Computed values

orthorhombic Nd₃GaO₆ [Cmc2₁, no. 36] was studied in HSE (remark: without spin-orbit coupling), where its HSE06 minimum same-k energy spacing from the lowest conduction band to the next near the conduction band minimum (up to 5 eV) equals 0.80 eV.
Within HSE, orthorhombic CaB₂C₆ [Fmm2, no. 42] is found to have a HSE06 minimum same-k energy spacing from the lowest conduction band to the next near the conduction band minimum (up to 5 eV) of 0.33 eV.
Within HSE, double perovskite Ca₂InTaO₆ is found to have a HSE06 minimum same-k energy spacing from the lowest conduction band to the next near the conduction band minimum (up to 5 eV) of 0.09 eV.
Within HSE, Y2Ga3Al3(BO3)8 [P1] is found to have a HSE06 minimum same-k energy spacing from the lowest conduction band to the next near the conduction band minimum (up to 5 eV) of 0.19 eV.
calcite-type scandium borate [R3̄c, no. 167] was studied in HSE, where its HSE06 minimum same-k energy spacing from the lowest conduction band to the next near the conduction band minimum (up to 5 eV) equals 0.32 eV.
Within HSE, orthorhombic TaSbO₄ [Pnna, no. 52] is found to have a HSE06 minimum same-k energy spacing from the lowest conduction band to the next near the conduction band minimum (up to 5 eV) of 0.00 eV.
monoclinic Sr₂ZnMoO₆ [P2₁/c, no. 14] (carriers: electrons) was studied in HSE, where its HSE06 minimum same-k energy spacing from the lowest conduction band to the next near the conduction band minimum (up to 5 eV) equals 0.00 eV.
tetragonal Sr₃AlSbO₇ [I4mm, no. 107] was studied in HSE, where its HSE06 minimum same-k energy spacing from the lowest conduction band to the next near the conduction band minimum (up to 5 eV) equals 2.46 eV.
Within HSE, CaGe(BO3)2 [R-3] is found to have a HSE06 minimum same-k energy spacing from the lowest conduction band to the next near the conduction band minimum (up to 5 eV) of 2.16 eV.